Formula	Symmetry	Method	Cell volume per atom [Å³/atom]
NiPtY2	P21/m	DFT (r2SCAN)	21.2